{"formula": "Si at Hf's lattice site in an m-HfO₂(001) stack between TaC(001) electrodes", "case": "3.2 Å from the electrode's outer plane at interface 1, in the monoclinic HfO2, at a site bonded to 1 C + 5 O, 7.5×10¹³ per cm²", "xc": "PBEsol", "remark": "one site in one model; the defect moves or rebonds away from this site; includes another atom's leaving its site", "change in the electrode's Bader electron count caused by the defect": -0.60, "Bader charge of the Si atom [e]": 1.99}
{"formula": "C interstitial in a TiN(001)/amorphous Al₂O₃/TiN(001) stack containing 5.2 additional O per nm²", "case": "1.9 Å from the electrode's outer plane at interface 1, 8.6×10¹³ per cm²", "xc": "HSE06", "remark": "one site in one model", "change in the electrode's Bader electron count caused by the defect": 0.73, "Bader charge of the C atom [e]": 1.05}
{"formula": "Mg substituting for Hf in a TiN(001)/monoclinic HfO₂(010)/TiN(001) stack carrying 7.5 extra O atoms per nm²", "case": "3.1 Å from the electrode's outer plane at interface 1, in the monoclinic HfO2, at a site bonded to 7 O, 9.4×10¹³ per cm²", "xc": "HSE06", "remark": "one site in one model", "change in the electrode's Bader electron count caused by the defect": -0.69, "Bader charge of the Mg atom [e]": 1.77}